1. Al/Zr-terminated L12 Zr3Al(100) with a flat, clean surface, primitive surface cell: PBEsol + Boltzmann transport (remark: the same calculation in r2SCAN missed its lab check on pure metals) non-specularity 1 − p of electron scattering (0 if specular) 0.183, Δρ·d per surface, thick-film limit 5.22 μΩ cm nm, drift-momentum loss fraction 1 − p on electron scattering, as calculated before relaxation (specular = 0) 0.214, resistivity increase due to surface scattering times film thickness, per surface, for thick films with specularity set to zero 28.57 μΩ cm nm
2. C54 TiSi2(001) under a thin melt-quenched SiOCH layer, layer of 53 atoms per nm², mean of 2 samples, 157 Å² surface cell, with a the shortest axis and c the longest: PBEsol + Boltzmann transport (remark: the same calculation in r2SCAN missed its lab check on pure metals; a learned potential made the layer; the bare face reconstructs in this cell) non-specularity 1 − p of electron scattering (0 if specular) 0.792, excess resistivity × film thickness per surface, thick-film limit, mean over current directions 13.07 μΩ cm nm, resistivity size-effect coefficient per surface, Δρ × t, thick-film limit, transport along [100] 14.42 μΩ cm nm, resistivity size-effect coefficient per surface, Δρ × t, thick-film limit, transport along [010] 11.70 μΩ cm nm
3. Al/Pt-terminated B20 PtAl(100) with a flat, clean surface, cut with its top layer 0.92 Å above the next (Al/Pt) layer, termination variant 1, primitive surface cell: LAK + Boltzmann transport (remark: the same calculation in r2SCAN missed its lab check on pure metals; leaves out conduction by topological surface states) non-specularity 1 − p of electron scattering (0 if specular) 0.415, excess resistivity × film thickness per surface, thick-film limit, mean over current directions 32.19 μΩ cm nm, Δρ·t per surface in the large-thickness limit (current along the higher-conductivity of two perpendicular in-plane axes) 29.99 μΩ cm nm, excess resistivity–thickness product per surface of a thick film for transport along the more resistive of two orthogonal surface directions 34.40 μΩ cm nm, drift-momentum loss fraction 1 − p on electron scattering, as calculated before relaxation (specular = 0) 0.392, resistivity increase due to surface scattering times film thickness, per surface, for thick films with specularity set to zero 77.54 μΩ cm nm
4. fcc Ir(111) with a thin melt-quenched Al2O3 overlayer, layer of 49 atoms per nm², mean of 2 samples, 102 Å² surface cell: PBEsol + spin-orbit coupling + Boltzmann transport (remark: the same calculation in r2SCAN missed its lab check; a learned potential made the layer) non-specularity 1 − p of electron scattering (0 if specular) 0.790, Δρ·d per surface, thick-film limit 4.92 μΩ cm nm
5. CsCl-type IrAl with its (110) face coated by a thin layer of melt-quenched TiN, layer of 43 atoms per nm², mean of 2 samples, 101 Å² surface cell: PBEsol + Boltzmann transport (remark: the same calculation in r2SCAN missed its lab check on pure metals; a learned potential made the layer; so thin a layer can crystallize, which makes the result depend on the cell; a wider cell would probably scatter more) non-specularity 1 − p of electron scattering (0 if specular) 0.442, excess resistivity × film thickness per surface, thick-film limit, mean over current directions 18.06 μΩ cm nm, resistivity size-effect coefficient per surface, Δρ × t, thick-film limit, transport along [001] 9.23 μΩ cm nm, resistivity size-effect coefficient per surface, Δρ × t, thick-film limit, transport along [1-10] 26.64 μΩ cm nm
6. atomic nitrogen adsorbed on L12-structured Al3Lu(111) at one atom per cell, 120 Å² surface cell: r2SCAN + Boltzmann transport (remark: this method missed its lab check on pure metals) non-specularity 1 − p of electron scattering (0 if specular) 0.698, Δρ·d per surface, thick-film limit 15.32 μΩ cm nm, cross section for diffuse scattering per defect 6.8 Å², resistivity-thickness product increment from surface defects, per unit areal density (1 nm⁻²), referenced to the clean surface 1.50 μΩ cm nm
7. Si-terminated C54 TiSi2(011) with a flat, clean surface, cut with its top layer 0.96 Å above the next (Ti) layer, primitive surface cell, with a the shortest axis and c the longest: LAK + Boltzmann transport (remark: the same calculation in r2SCAN missed its lab check on pure metals) non-specularity 1 − p of electron scattering (0 if specular) 0.350, excess resistivity × film thickness per surface, thick-film limit, mean over current directions 8.42 μΩ cm nm, resistivity size-effect coefficient per surface, Δρ × t, thick-film limit, transport along [100] 5.41 μΩ cm nm, resistivity size-effect coefficient per surface, Δρ × t, thick-film limit, transport along [01-1] 11.42 μΩ cm nm, drift-momentum loss fraction 1 − p on electron scattering, as calculated before relaxation (specular = 0) 0.315, resistivity increase due to surface scattering times film thickness, per surface, for thick films with specularity set to zero 24.04 μΩ cm nm
8. bcc W(110) under a monolayer of hexagonal BN, 114 Å² surface cell: PBEsol + Boltzmann transport (remark: the same calculation in r2SCAN missed its lab check) non-specularity 1 − p of electron scattering (0 if specular) 0.063, excess resistivity × film thickness per surface, thick-film limit, mean over current directions 0.85 μΩ cm nm, resistivity size-effect coefficient per surface, Δρ × t, thick-film limit, transport along [001] 0.63 μΩ cm nm, resistivity size-effect coefficient per surface, Δρ × t, thick-film limit, transport along [1-10] 1.07 μΩ cm nm
9. Si-terminated fluorite CoSi2(111) with an ordered adlayer of one H atom per primitive surface cell, cut with its top layer 0.77 Å above the next (Co) layer, primitive surface cell: r2SCAN + Boltzmann transport (remark: this method missed its lab check on pure metals; the layer's order was imposed; the layer has no moiré or disorder to scatter from) non-specularity 1 − p of electron scattering (0 if specular) 0.308, Δρ·d per surface, thick-film limit 5.82 μΩ cm nm
10. Al-terminated CsCl-type RuAl(100) roughened by 0.5 monolayer of its own atoms on random lattice sites, mean of 2 samples, 142 Å² surface cell: PBEsol + Boltzmann transport (remark: the same calculation in r2SCAN missed its lab check on pure metals; a wider cell would probably scatter more) non-specularity 1 − p of electron scattering (0 if specular) 0.462, Δρ·d per surface, thick-film limit 3.91 μΩ cm nm
11. CsCl-type RhAl(110) with one adsorbed H atom per cell, 100 Å² surface cell: LAK + Boltzmann transport (remark: the same calculation in r2SCAN missed its lab check on pure metals; a wider cell would probably scatter more) non-specularity 1 − p of electron scattering (0 if specular) 0.105, excess resistivity × film thickness per surface, thick-film limit, mean over current directions 3.07 μΩ cm nm, resistivity size-effect coefficient per surface, Δρ × t, thick-film limit, transport along [001] 1.88 μΩ cm nm, resistivity size-effect coefficient per surface, Δρ × t, thick-film limit, transport along [1-10] 4.46 μΩ cm nm, cross section for diffuse scattering per defect 0.5 Å², resistivity-thickness product increment from surface defects, per unit areal density (1 nm⁻²), referenced to the clean surface 0.15 μΩ cm nm
12. CsCl-type IrAl(110) with one Ti adatom per surface cell, 101 Å² surface cell: LAK + Boltzmann transport (remark: the same calculation in r2SCAN missed its lab check on pure metals; a wider cell would probably scatter more) non-specularity 1 − p of electron scattering (0 if specular) 0.330, excess resistivity × film thickness per surface, thick-film limit, mean over current directions 16.10 μΩ cm nm, resistivity size-effect coefficient per surface, Δρ × t, thick-film limit, transport along [001] 5.71 μΩ cm nm, resistivity size-effect coefficient per surface, Δρ × t, thick-film limit, transport along [1-10] 26.81 μΩ cm nm, cross section for diffuse scattering per defect 4.6 Å², resistivity-thickness product increment from surface defects, per unit areal density (1 nm⁻²), referenced to the clean surface 2.22 μΩ cm nm
13. L12 Al3Li(111) with one adsorbed Cl atom per cell, 111 Å² surface cell: r2SCAN + Boltzmann transport (remark: this method missed its lab check on pure metals) non-specularity 1 − p of electron scattering (0 if specular) 0.700, Δρ·d per surface, thick-film limit 10.14 μΩ cm nm, cross section for diffuse scattering per defect 1.6 Å², resistivity-thickness product increment from surface defects, per unit areal density (1 nm⁻²), referenced to the clean surface 0.24 μΩ cm nm
14. bcc Mo(211) roughened by a half-monolayer strip of its own atoms between two straight steps, steps about 13.4 Å apart, 73 Å² surface cell: PBEsol + Boltzmann transport (remark: the same calculation in r2SCAN missed its lab check) non-specularity 1 − p of electron scattering (0 if specular) 0.566, excess resistivity × film thickness per surface, thick-film limit, mean over current directions 6.30 μΩ cm nm, size-effect resistivity increase × thickness for one surface (thick film, J ∥ [1-1-1], J ∥ steps) 4.29 μΩ cm nm, per-surface coefficient of the 1/thickness term in thick-film resistivity along [01-1], across the steps 8.34 μΩ cm nm
15. CsCl-type RhAl with its (110) face coated by a thin layer of melt-quenched SiC, layer of 44 atoms per nm², mean of 2 samples, 100 Å² surface cell: PBEsol + Boltzmann transport (remark: the same calculation in r2SCAN missed its lab check on pure metals; a learned potential made the layer; a wider cell would probably scatter more) non-specularity 1 − p of electron scattering (0 if specular) 0.616, excess resistivity × film thickness per surface, thick-film limit, mean over current directions 17.07 μΩ cm nm, resistivity size-effect coefficient per surface, Δρ × t, thick-film limit, transport along [001] 22.16 μΩ cm nm, resistivity size-effect coefficient per surface, Δρ × t, thick-film limit, transport along [1-10] 11.97 μΩ cm nm
16. Al-terminated θ-CuAl2(110) with a flat, clean surface, cut with its top layer 0.77 Å above the next (Cu) layer, primitive surface cell: r2SCAN + Boltzmann transport (remark: this method missed its lab check on pure metals) non-specularity 1 − p of electron scattering (0 if specular) 0.248, excess resistivity × film thickness per surface, thick-film limit, mean over current directions 3.25 μΩ cm nm, resistivity size-effect coefficient per surface, Δρ × t, thick-film limit, transport along [001] 2.19 μΩ cm nm, resistivity size-effect coefficient per surface, Δρ × t, thick-film limit, transport along [1-10] 4.31 μΩ cm nm, drift-momentum loss fraction 1 − p on electron scattering, as calculated before relaxation (specular = 0) 0.340, resistivity increase due to surface scattering times film thickness, per surface, for thick films with specularity set to zero 13.10 μΩ cm nm
17. silicon-terminated NiSi2(111) (C1, CaF2 prototype) carrying one chemisorbed or physisorbed Ta atom per cell, cut with its top layer 0.78 Å above the next (Ni) layer, 151 Å² surface cell: PBEsol + Boltzmann transport (remark: the same calculation in r2SCAN missed its lab check on pure metals) non-specularity 1 − p of electron scattering (0 if specular) 0.648, Δρ·d per surface, thick-film limit 18.36 μΩ cm nm, cross section for diffuse scattering per defect 22.7 Å², resistivity-thickness product increment from surface defects, per unit areal density (1 nm⁻²), referenced to the clean surface 6.43 μΩ cm nm
18. CsCl-type NiAl(110) with one surface Ni vacancy per cell, 93 Å² surface cell: r2SCAN + Boltzmann transport (remark: this method missed its lab check on pure metals) non-specularity 1 − p of electron scattering (0 if specular) 0.385, excess resistivity × film thickness per surface, thick-film limit, mean over current directions 5.33 μΩ cm nm, resistivity size-effect coefficient per surface, Δρ × t, thick-film limit, transport along [001] 5.21 μΩ cm nm, resistivity size-effect coefficient per surface, Δρ × t, thick-film limit, transport along [1-10] 5.44 μΩ cm nm, cross section for diffuse scattering per defect 16.8 Å², resistivity-thickness product increment from surface defects, per unit areal density (1 nm⁻²), referenced to the clean surface 2.32 μΩ cm nm
19. body-centered cubic W(110) covered by a thin melt-quenched TaN overlayer, layer of 44 atoms per nm², mean of 2 samples, 114 Å² surface cell: PBEsol + Boltzmann transport (remark: the same calculation in r2SCAN missed its lab check; a learned potential made the layer) non-specularity 1 − p of electron scattering (0 if specular) 0.686, excess resistivity × film thickness per surface, thick-film limit, mean over current directions 9.22 μΩ cm nm, resistivity size-effect coefficient per surface, Δρ × t, thick-film limit, transport along [001] 11.10 μΩ cm nm, resistivity size-effect coefficient per surface, Δρ × t, thick-film limit, transport along [1-10] 7.33 μΩ cm nm
20. CsCl-type RuSi(110) with one C adatom per surface cell, 96 Å² surface cell: LAK + Boltzmann transport (remark: the same calculation in r2SCAN missed its lab check on pure metals; a wider cell would probably scatter more) non-specularity 1 − p of electron scattering (0 if specular) 0.312, excess resistivity × film thickness per surface, thick-film limit, mean over current directions 10.09 μΩ cm nm, resistivity size-effect coefficient per surface, Δρ × t, thick-film limit, transport along [001] 8.70 μΩ cm nm, resistivity size-effect coefficient per surface, Δρ × t, thick-film limit, transport along [1-10] 11.50 μΩ cm nm, cross section for diffuse scattering per defect 2.0 Å², resistivity-thickness product increment from surface defects, per unit areal density (1 nm⁻²), referenced to the clean surface 0.66 μΩ cm nm
21. annealed fcc Rh(111) surface with 8.0 randomly deposited N atoms per nm², mean of 2 samples, 100 Å² surface cell: PBEsol + Boltzmann transport (remark: the same calculation in r2SCAN missed its lab check) non-specularity 1 − p of electron scattering (0 if specular) 0.808, Δρ·d per surface, thick-film limit 4.22 μΩ cm nm
22. fcc Ir(100) slab with one Cl adsorbate atom per surface supercell, 118 Å² surface cell: PBEsol + spin-orbit coupling + Boltzmann transport (remark: the same calculation in r2SCAN missed its lab check) non-specularity 1 − p of electron scattering (0 if specular) 0.429, Δρ·d per surface, thick-film limit 3.29 μΩ cm nm, cross section for diffuse scattering per defect 18.9 Å², resistivity-thickness product increment from surface defects, per unit areal density (1 nm⁻²), referenced to the clean surface 1.45 μΩ cm nm
23. Ru/IrAl(110) (thin melt-quenched Ru on a substrate of CsCl type), layer of 32 atoms per nm², mean of 2 samples, 101 Å² surface cell: PBEsol + spin-orbit coupling + Boltzmann transport (remark: the same calculation in r2SCAN missed its lab check on pure metals; a learned potential made the layer; so thin a layer can crystallize, which makes the result depend on the cell; a wider cell would probably scatter more) non-specularity 1 − p of electron scattering (0 if specular) 0.245, excess resistivity × film thickness per surface, thick-film limit, mean over current directions 10.65 μΩ cm nm, resistivity size-effect coefficient per surface, Δρ × t, thick-film limit, transport along [001] 3.98 μΩ cm nm, resistivity size-effect coefficient per surface, Δρ × t, thick-film limit, transport along [1-10] 17.14 μΩ cm nm
24. Al-terminated θ-CuAl2(110) under a thin melt-quenched SiO2 layer, layer of 39 atoms per nm², mean of 2 samples, cut with its top layer 1.35 Å above the next (Al) layer, termination variant 1, 163 Å² surface cell: PBEsol + Boltzmann transport (remark: the same calculation in r2SCAN missed its lab check on pure metals; a learned potential made the layer) non-specularity 1 − p of electron scattering (0 if specular) 0.776, excess resistivity × film thickness per surface, thick-film limit, mean over current directions 9.69 μΩ cm nm, resistivity size-effect coefficient per surface, Δρ × t, thick-film limit, transport along [001] 9.02 μΩ cm nm, resistivity size-effect coefficient per surface, Δρ × t, thick-film limit, transport along [1-10] 10.35 μΩ cm nm
25. bcc W(100) after random deposition of 3.7 Cl atoms/nm² and subsequent annealing, mean of 2 samples, 161 Å² surface cell: PBEsol + spin-orbit coupling + Boltzmann transport (remark: the same calculation in r2SCAN missed its lab check; the bare face reconstructs in this cell) non-specularity 1 − p of electron scattering (0 if specular) 0.621, Δρ·d per surface, thick-film limit 12.54 μΩ cm nm
26. P-3m1 Pt2Al3(01-12) with a flat, clean surface, 151 Å² surface cell: LAK + Boltzmann transport (remark: the same calculation in r2SCAN missed its lab check on pure metals) non-specularity 1 − p of electron scattering (0 if specular) 0.524, excess resistivity × film thickness per surface, thick-film limit, mean over current directions 15.28 μΩ cm nm, resistivity size-effect coefficient per surface, Δρ × t, thick-film limit, transport along [2-1-10] 2.64 μΩ cm nm, resistivity size-effect coefficient per surface, Δρ × t, thick-film limit, transport along [01-1-1] 28.04 μΩ cm nm, drift-momentum loss fraction 1 − p on electron scattering, as calculated before relaxation (specular = 0) 0.512, resistivity increase due to surface scattering times film thickness, per surface, for thick films with specularity set to zero 29.14 μΩ cm nm
27. Mo/Si-terminated A15 Mo3Si(100) roughened by 0.5 monolayer of its own atoms on random lattice sites, mean of 2 samples, 95 Å² surface cell: PBEsol + Boltzmann transport (remark: the same calculation in r2SCAN missed its lab check on pure metals) non-specularity 1 − p of electron scattering (0 if specular) 0.830, excess resistivity × film thickness per surface, thick-film limit, mean over current directions 16.47 μΩ cm nm, Δρ·t per surface in the large-thickness limit (current along the higher-conductivity of two perpendicular in-plane axes) 16.17 μΩ cm nm, excess resistivity–thickness product per surface of a thick film for transport along the more resistive of two orthogonal surface directions 16.77 μΩ cm nm
28. R-3m CaSi2(10-11), Si termination, smooth bare surface, cut with its top layer 1.02 Å above the next (Si) layer, primitive surface cell: r2SCAN + Boltzmann transport (remark: this method missed its lab check on pure metals) non-specularity 1 − p of electron scattering (0 if specular) 0.361, excess resistivity × film thickness per surface, thick-film limit, mean over current directions 35.05 μΩ cm nm, resistivity size-effect coefficient per surface, Δρ × t, thick-film limit, transport along [1-210] 39.42 μΩ cm nm, resistivity size-effect coefficient per surface, Δρ × t, thick-film limit, transport along [10-1-2] 30.34 μΩ cm nm, drift-momentum loss fraction 1 − p on electron scattering, as calculated before relaxation (specular = 0) 0.263, resistivity increase due to surface scattering times film thickness, per surface, for thick films with specularity set to zero 97.14 μΩ cm nm
29. fluorite PtAl2(110) with a flat, clean surface, primitive surface cell: LAK + Boltzmann transport (remark: the same calculation in r2SCAN missed its lab check on pure metals) non-specularity 1 − p of electron scattering (0 if specular) 0.353, excess resistivity × film thickness per surface, thick-film limit, mean over current directions 5.14 μΩ cm nm, resistivity size-effect coefficient per surface, Δρ × t, thick-film limit, transport along [1-10] 4.04 μΩ cm nm, resistivity size-effect coefficient per surface, Δρ × t, thick-film limit, transport along [001] 6.26 μΩ cm nm, drift-momentum loss fraction 1 − p on electron scattering, as calculated before relaxation (specular = 0) 0.260, resistivity increase due to surface scattering times film thickness, per surface, for thick films with specularity set to zero 14.56 μΩ cm nm
30. fcc Cu(100) slab with one H adsorbate atom per surface supercell, 102 Å² surface cell: r2SCAN + Boltzmann transport (remark: this method missed its lab check) non-specularity 1 − p of electron scattering (0 if specular) 0.192, Δρ·d per surface, thick-film limit 2.19 μΩ cm nm, cross section for diffuse scattering per defect 19.0 Å², resistivity-thickness product increment from surface defects, per unit areal density (1 nm⁻²), referenced to the clean surface 2.16 μΩ cm nm
31. D513 Cu2Al3(11-20) roughened by 0.5 monolayer of its own atoms on random lattice sites, mean of 2 samples, 142 Å² surface cell: PBEsol + Boltzmann transport (remark: the same calculation in r2SCAN missed its lab check on pure metals; a wider cell would probably scatter more) non-specularity 1 − p of electron scattering (0 if specular) 0.721, excess resistivity × film thickness per surface, thick-film limit, mean over current directions 19.41 μΩ cm nm, resistivity size-effect coefficient per surface, Δρ × t, thick-film limit, transport along [0001] 23.10 μΩ cm nm, resistivity size-effect coefficient per surface, Δρ × t, thick-film limit, transport along [1-100] 15.69 μΩ cm nm
32. D019 Al3Y(0001) with one adsorbed N atom per cell, 137 Å² surface cell: r2SCAN + Boltzmann transport (remark: this method missed its lab check on pure metals; includes a change of the whole surface's reconstruction) non-specularity 1 − p of electron scattering (0 if specular) 0.694, Δρ·d per surface, thick-film limit 41.64 μΩ cm nm, cross section for diffuse scattering per defect 49.9 Å², resistivity-thickness product increment from surface defects, per unit areal density (1 nm⁻²), referenced to the clean surface 29.93 μΩ cm nm